DFT results

Zr4C3 (R-3m) | mBEEF | density of states within about 0.2 eV of the Fermi level 0.336 states/eV per atom
In₃AsSb₂ (Cm, #8), -0.8% [010] uniaxial strain | SG4 | density of states within about 0.2 eV of the Fermi level 0.407 states/eV per atom
Zr₃NbCN₃ (Amm2, #38) | WC | density of states within about 0.2 eV of the Fermi level 0.321 states/eV per atom
Hf₂PtS₄Te₂ (P3m1, #156) | rev-vdW-DF2 | density of states within about 0.2 eV of the Fermi level 0.212 states/eV per atom
Al₅N₂PAs₂ (Imm2, #44) | SCAN+rVV10 | density of states within about 0.2 eV of the Fermi level 0.022 states/eV per atom
Ni-Pt-Al compound Ni₄PtAl₃ (P4/mmm, #123) | LAK | density of states within about 0.2 eV of the Fermi level 0.432 states/eV per atom
CsCl-type RhAl, under biaxial strain of +1% in the (110) plane | DFT (r2SCAN) | density of states within about 0.2 eV of the Fermi level 0.278 states/eV per atom | mean Fermi velocity 5.632 10⁵ m/s | energy relative to the unstrained cell 3.099 meV/atom | mean in-plane stress, positive in tension 3.796 GPa
palladium hafnium germanide Pd₂HfGe₂ (I4/mmm, #139), at the lattice parameters of Co₂HfGe₂ | MS0 | density of states within about 0.2 eV of the Fermi level 0.470 states/eV per atom
TiNi2Pt (P4/mmm), +3% biaxial strain in the (001) plane, other dimensions held | DFT (PBEsol) (remark: doubtful: the average over energy may be far from the value at the Fermi level itself, and can even change the other way) | density of states within about 0.2 eV of the Fermi level 0.509 states/eV per atom
Bi3S4 (C2/m) | DFT-LDA | density of states within about 0.2 eV of the Fermi level 0.272 states/eV per atom
potassium iridium sulfide K₄IrS₄ (C2/m, #12) | DFT (r2SCAN) (remark: not the ground state) | density of states within about 0.2 eV of the Fermi level 0.205 states/eV per atom | spin polarisation near the Fermi level -99.72 % | shear modulus (Hill average) 10.83 GPa | Young's modulus (Hill average) 27.94 GPa | largest spin moment on one atom 1.379 μB | Poisson's ratio (Hill average) 0.290
A15 V₃Pd (Pm3̄n, #223), shear strain of +2.4% between the [110] and [001] directions | DFT (r2SCAN) | density of states within about 0.2 eV of the Fermi level 1.498 states/eV per atom | energy relative to the unstrained cell 1.662 meV/atom | shear stress 1.664 GPa
WSi4C5 (R3m) | DFT (r2SCAN) | density of states within about 0.2 eV of the Fermi level 0.166 states/eV per atom
Ti-Mn-Pt-In compound TiMnPtIn (F4̄3m, #216), at the lattice parameters of TiMnPtAl | TASK (remark: doubtful) | density of states within about 0.2 eV of the Fermi level 0.723 states/eV per atom | mean Fermi velocity 3.727 10⁵ m/s | spin polarisation near the Fermi level -46.86 % | largest spin moment on one atom 3.442 μB
AsAl₃N₂P₂ (P3m1, #156) | DFT (r2SCAN) | density of states within about 0.2 eV of the Fermi level 0.284 states/eV per atom
Y₄SeS₄ (C2/m, #12) | DFT (r2SCAN) | density of states within about 0.2 eV of the Fermi level 0.389 states/eV per atom